Calculated properties

Calculations on the transition state in the aqueous oxidation of the Si-Si bond of Si(SiH3)(OH)2-SiH3 (a cluster model of silicon) by Cl2 (3 further explicit waters, etchant at 1 mol/L, one-step oxidation; at this point: 2 Si-Cl bonds form, Si-Si breaks and Cl-Cl breaks) with B3LYP-D4/C-PCM yield a d(Si–Si) for the bond to the leaving group of 2.530 Å, a magnitude of the imaginary wavenumber of 206 cm^-1, a silicon–chlorine separation along the forming bond of 2.945 Å and an attack angle relative to the bond to the leaving group of 60 degrees. With B3LYP-D4/C-PCM, we obtain for the first intermediate in the aqueous oxidation of the Si-Si bond of Si(OH)-Si at a corner of a ten-atom cage cut from silicon and capped with H, as on a (111) face (a cluster model of silicon) by H2O2 with NH3 (3 further explicit waters, etchant at 1 mol/L, its parts already together, multistep oxidation; at this point: adduct) a d(Si–Si) for the bond to the leaving group of 2.374 Å. Calculations on the transition state in the aqueous cleavage of the Si-Si bond of SiH(OH)2-SiH3 (a cluster model of silicon) by acid hydrolysis with H3O⁺ (3 further explicit waters, etchant at 1 mol/L, direct path with no adduct; at this point: Si-O forms, Si-Si breaks and 3 H transfers) with B3LYP-D4/C-PCM yield a d(Si–Si) for the bond to the leaving group of 3.213 Å, a magnitude of the imaginary wavenumber of 131 cm^-1, a silicon–oxygen separation along the forming bond of 1.691 Å and an attack angle relative to the bond to the leaving group of 180 degrees. Calculations on the intermediate in the aqueous cleavage of the Si-Si bond of SiHF2-SiH3 (a cluster model of silicon) by OH⁻ with N(CH3)4⁺ (3 further explicit waters, etchant at 1 mol/L, its parts already together, associative path; at this point: adduct) with B3LYP-D4/C-PCM yield a d(Si–Si) for the bond to the leaving group of 2.359 Å, a new Si–O bond length of 1.697 Å and an angle between the newly bound group and the leaving group at the reaction center of 121 degrees. With B3LYP-D4/C-PCM, we obtain for the second transition state in the aqueous cleavage of the Si-Si bond of SiF3-SiH2SiH3 (a cluster model of silicon) by water (3 further explicit waters, in pure water, associative path; at this point: Si-Si breaks and 3 H transfers) a d(Si–Si) for the bond to the leaving group of 3.256 Å and a magnitude of the imaginary wavenumber of 147 cm^-1. With B3LYP-D4/C-PCM, we obtain for the third transition state in the aqueous cleavage of the Si-Si bond of Si(OH)3-Si(SiH3)2GeH3 (a cluster model of SiGe) by HF (3 further explicit waters, etchant at 1 mol/L, associative path; at this point: H transfer) a d(Si–Si) for the bond to the leaving group of 4.528 Å and a magnitude of the imaginary wavenumber of 895 cm^-1. With ωB97X-D3(BJ), we obtain for the gas-phase reaction of RhCl₃ with Si₂H₆ giving the oxidative-addition product Rh(SiH₃)₂Cl₃ a r_Si–Si (reacting bond, reactant 2) of 2.33 Å, a MBO of the reacting Si–Si bond in reactant 2 of 0.95 and a q(Si) (Hirshfeld, reacting atom of reactant 2) of 0.2 e. Calculations on the first transition state in the aqueous oxidation of the Si-Si bond of Si(OH)-Si at a corner of a ten-atom cage cut from silicon and capped with H, as on a (111) face (a cluster model of silicon) by H2O2 with HCl (3 further explicit waters, etchant at 1 mol/L, its parts already together, multistep oxidation; at this point: Si-O forms and H transfer) with B3LYP-D4/C-PCM yield a d(Si–Si) for the bond to the leaving group of 2.365 Å, a magnitude of the imaginary wavenumber of 159 cm^-1, a silicon–oxygen separation along the forming bond of 2.071 Å and an attack angle relative to the bond to the leaving group of 82 degrees. With B3LYP-D4/C-PCM, we obtain for the second intermediate in the aqueous cleavage of the Si-Si bond of SiH(SiH3)2-SiH3 (a cluster model of silicon) by OH⁻ (no further explicit waters, etchant at 1 mol/L, associative path; at this point: with the bond broken and a new group on the center) a d(Si–Si) for the bond to the leaving group of 3.996 Å, a new Si–O bond length of 1.663 Å and an angle between the newly bound group and the leaving group at the reaction center of 52 degrees. With B3LYP-D4/C-PCM, we obtain for aqueous SiH(OH)-SiH2 in the ring SiH(OH)(SiH2)5 (pre-attack state, target bond denoted by the dash) a d(Si–Si) for the bond to the leaving group of 2.347 Å. Calculations on the second intermediate in the aqueous cleavage of the Si-Si bond of Si(SiH₃)(OH)₂-SiH₃ (a cluster model of silicon) by F⁻ (no further explicit waters, etchant at 1 mol/L, associative path; at this point: with the bond broken and a new group on the center) with B3LYP-D4/C-PCM yield a d(Si–Si) for the bond to the leaving group of 4.104 Å, a new Si–F bond length of 1.634 Å and an angle between the newly bound group and the leaving group at the reaction center of 107 degrees. Calculations on the second intermediate in the aqueous cleavage of the Si-Si bond of Si(OH)3-SiH2F (a cluster model of silicon) by HF2⁻ (3 further explicit waters, etchant at 1 mol/L, associative path; at this point: with the bond broken and a new group on the center) with B3LYP-D4/C-PCM yield a d(Si–Si) for the bond to the leaving group of 4.132 Å, a new Si–F bond length of 1.614 Å and an angle between the newly bound group and the leaving group at the reaction center of 149 degrees. With B3LYP-D4/C-PCM, we obtain for the first intermediate in the aqueous cleavage of the Si-Si bond of SiF₃-SiH(SiH₃)₂ (a cluster model of silicon) by F⁻ (3 further explicit waters, etchant at 1 mol/L, associative path; at this point: adduct) a d(Si–Si) for the bond to the leaving group of 2.343 Å. Calculations on the second transition state in the aqueous cleavage of the Si-Si bond of SiH(OH)-Si on an edge of a ten-atom cage cut from silicon and capped with H, as on a (100) face (a cluster model of silicon) by F⁻ with NH4⁺ (3 further explicit waters, etchant at 1 mol/L, its parts already together, associative path; at this point: Si-Si breaks) with B3LYP-D4/C-PCM yield a d(Si–Si) for the bond to the leaving group of 3.569 Å and a magnitude of the imaginary wavenumber of 37 cm^-1. With B3LYP-D4/C-PCM, we obtain for the intermediate in the aqueous oxidation of the Si-Si bond of SiF-Si at a corner of a ten-atom cage cut from silicon and capped with H, as on a (111) face (a cluster model of silicon) by H2O2 with HCl (3 further explicit waters, etchant at 1 mol/L, its parts already together, multistep oxidation; at this point: adduct) a d(Si–Si) for the bond to the leaving group of 2.374 Å, a new Si–O bond length of 1.926 Å and an angle between the newly bound group and the leaving group at the reaction center of 84 degrees. Calculations on the second intermediate in the aqueous oxidation of the Si-Si bond of SiH(OH)2-SiH3 (a cluster model of silicon) by peracetic acid with HF (3 further explicit waters, etchant at 1 mol/L, its parts already together, multistep oxidation; at this point: adduct) with B3LYP-D4/C-PCM yield a d(Si–Si) for the bond to the leaving group of 2.360 Å. Calculations on the second intermediate in the aqueous oxidation of the Si-Si bond of SiHF2-SiH3 (a cluster model of silicon) by H2O2 with F⁻ (3 further explicit waters, etchant at 1 mol/L, its parts already together, multistep oxidation; at this point: adduct) with B3LYP-D4/C-PCM yield a d(Si–Si) for the bond to the leaving group of 2.365 Å, a new Si–O bond length of 1.799 Å and an angle between the newly bound group and the leaving group at the reaction center of 86 degrees. With B3LYP-D4/C-PCM, we obtain for the transition state in the aqueous oxidation of the Si-Si bond of SiH3-SiH3 (a cluster model of silicon) by Br2 (3 further explicit waters, etchant at 1 mol/L, one-step oxidation; at this point: Si-O forms, Si-Br forms, Si-Si breaks and Br-Br breaks) a d(Si–Si) for the bond to the leaving group of 2.458 Å, a magnitude of the imaginary wavenumber of 91 cm^-1, a silicon–oxygen separation along the forming bond of 2.125 Å and an attack angle relative to the bond to the leaving group of 177 degrees. With B3LYP-D4/C-PCM, we obtain for the fourth transition state in the aqueous cleavage of the Si-Si bond of SiH2-SiH2 in the ring SiH2(SiH2)5 (a cluster model of amorphous silicon) by F⁻ (3 further explicit waters, etchant at 1 mol/L, associative path; at this point: H transfer) a d(Si–Si) for the bond to the leaving group of 4.250 Å and a magnitude of the imaginary wavenumber of 1076 cm^-1. Calculations on the transition state in the aqueous oxidation of the Si-Si bond of Si(OH)-Si at a corner of a ten-atom cage cut from silicon and capped with H, as on a (111) face (a cluster model of silicon) by ClO⁻ (3 further explicit waters, etchant at 1 mol/L, one-step oxidation; at this point: 2 Si-O bonds form, Si-Si breaks and O-Cl breaks) with B3LYP-D4/C-PCM yield a d(Si–Si) for the bond to the leaving group of 2.358 Å, a magnitude of the imaginary wavenumber of 98 cm^-1, a silicon–oxygen separation along the forming bond of 2.252 Å and an attack angle relative to the bond to the leaving group of 81 degrees. Calculations on the second transition state for aqueous OH⁻ cleaving the Si-Si bond of the Si model cluster Si(SiH₃)F₂-SiH₃ (2 further explicit waters, etchant at 1 mol/L, associative path; at this point: Si-Si breaks) with B3LYP-D4/C-PCM yield a d(Si–Si) for the bond to the leaving group of 3.347 Å and a magnitude of the imaginary wavenumber of 54 cm^-1. Calculations on the second intermediate in the aqueous cleavage of the Si-Si bond of Si(OH)3-SiH(SiH3)2 (a cluster model of silicon) by HF2⁻ (3 further explicit waters, etchant at 1 mol/L, associative path; at this point: with the bond broken and a new group on the center) with B3LYP-D4/C-PCM yield a d(Si–Si) for the bond to the leaving group of 4.367 Å, a new Si–F bond length of 1.609 Å and an angle between the newly bound group and the leaving group at the reaction center of 146 degrees. Calculations on the Si(SiH₃)F₂-SiH₃ silicon model cluster at the second transition state of aqueous H₂O₂ oxidation of its Si-Si bond (2 further explicit waters, etchant at 1 mol/L, multistep oxidation; at this point: Si-O forms, Si-Si breaks, O-O breaks and 2 H transfers) with B3LYP-D4/C-PCM yield a d(Si–Si) for the bond to the leaving group of 2.425 Å and a magnitude of the imaginary wavenumber of 441 cm^-1. Calculations on the second intermediate in the aqueous cleavage of the Si-Si bond of SiH-Si at a corner of a ten-atom cage cut from silicon and capped with H, as on a (111) face (a cluster model of silicon) by NH2O⁻ (3 further explicit waters, etchant at 1 mol/L, associative path; at this point: with the bond broken and a new group on the center) with B3LYP-D4/C-PCM yield a d(Si–Si) for the bond to the leaving group of 3.412 Å, a new Si–O bond length of 1.703 Å and an angle between the newly bound group and the leaving group at the reaction center of 79 degrees.